{"formula": "amorphous In-Ga-Zn-O (In:Ga:Zn = 1:2:1)", "case": "O atom (neighbours Ga at 1.94 Å (which has 5 O), Zn at 2.02 Å (4 O), Ga at 2.03 Å (4 O), In at 2.31 Å (4 O); 1.83 Å from the defect) at an O vacancy holding one H (charge 0; as H on metal; the missing O was bonded to 1 In and 2 Ga; nearest metals In at 1.5 Å, Ga at 1.8 Å, Zn at 2.3 Å, Ga at 2.8 Å and Zn at 3.7 Å)", "xc": "LAK on r²SCAN geometries", "remark": "not checked against measurements; a learned potential made the glass; this form is never the stable one in HSE06", "¹⁷O a_iso [MHz]": -45.6, "smallest-magnitude principal value of the ¹⁷O hyperfine tensor [MHz]": -32.9, "¹⁷O HFC tensor principal value of intermediate magnitude [MHz]": -33.1, "principal ¹⁷O HFCC (largest in magnitude) [MHz]": -70.9}
{"formula": "the gas-phase dissociative ionization e⁻ + Sn(NHMe)4 → Sn(NHMe)3⁺ + NHMe + 2 e⁻", "xc": "B2GP-PLYP-D3(BJ)//ωB97X-D3(BJ)", "remark": "not checked against measurements", "thermochemical onset at 0 K [eV]": 8.96}
{"formula": "cubic diamond (carbon)", "case": "Cl_C defect, charge +2, 1 unpaired electron, no free-carrier scattering, 1e20 defects/cm³", "xc": "PBEsol (partly with r²SCAN force constants) + T-matrix and Boltzmann transport", "remark": "the same calculation in r2SCAN missed its lab check on dopants that give free carriers; leaves out scattering by the defect's spin or reorientation; from a small supercell, whose images affect the defect strongly; the force constants are rough", "average phonon-defect relaxation rate 1/τ at 4 THz, mass mismatch only [ns⁻¹]": 0.19, "average phonon-defect relaxation rate 1/τ at 6 THz, mass mismatch only [ns⁻¹]": 1.2, "average phonon-defect relaxation rate 1/τ at 8 THz, mass mismatch only [ns⁻¹]": 5.5, "average phonon-defect relaxation rate 1/τ at 12 THz, mass mismatch only [ns⁻¹]": 94, "average phonon-defect relaxation rate 1/τ at 16 THz, mass mismatch only [ns⁻¹]": 120, "average phonon-defect relaxation rate 1/τ at 24 THz, mass mismatch only [ns⁻¹]": 67}
{"formula": "amorphous TiO2 with 4.1 OH per nm²", "case": "MoCl5 adsorbed on a full inhibitor layer of butylphosphonic acid (bound by BuPO3H2 + OH* → PC4H10O3* + H2O; 3.4 per nm²), less one molecule per cell,, 1.46 nm² cell, gas at 10 Pa", "xc": "transition-state theory on rev-vdW-DF2//r²SCAN+rVV10", "remark": "not checked against measurements; one patch of a glass that a learned potential made; the reference layer relaxed to a lower form; with estimated vibrations", "log10 of the equilibrium fractional coverage of the molecular (non-dissociated) precursor state at 400 °C, ignoring its reactions": -7.1}
{"formula": "amorphous SiO2 with 4.1 Si-CH3 per nm²", "case": "reaction RuO4 → RuO4* (with its Ru=O added across a bond of the surface's Si, which opens), 1.45 nm² cell", "xc": "rev-vdW-DF2//r²SCAN+rVV10", "remark": "not checked against measurements; may include the release of crowding strain; one patch of a glass that a learned potential made; the slab may have a lower form", "ΔE, separated reactants → adsorbed products [eV]": 0.52}
{"formula": "reaction of the NH2O⁻ anion with Ge(SiH3)(OH)2–SiH3 (model compound for SiGe) that cleaves the Ge–Si linkage in water", "case": "3 further explicit waters, etchant at 1 mol/L, associative path", "xc": "PBE0-D3(BJ)/SMD//B3LYP-D4", "remark": "this method missed its lab check", "G_rel of the product complex (25 °C, reference: infinitely separated reactants) [kJ mol⁻¹]": -8.1}
{"formula": "[Cu(SO3)(H2O)]⁻ dissolved in water", "case": "linear, singlet, ligand bound by 1 S; ligand, in any protonation state: sulfite", "xc": "B3LYP-D4/C-PCM with no outer waters", "O–H bond length for the most positively charged H [Å]": 0.973, "vibrational ZPE [kJ mol⁻¹]": 95.4, "CN(Cu)": 2}
{"formula": "molybdenum film growth reaction Mo(PF3)6(g) + 6 H2O2(g) → Mo(s) + 6 POF3(g) + 6 H2O(g)", "xc": "ωB97M-V with measured sublimation enthalpies", "remark": "this method missed its lab check", "ΔHr at 298 K [eV]": -21.70}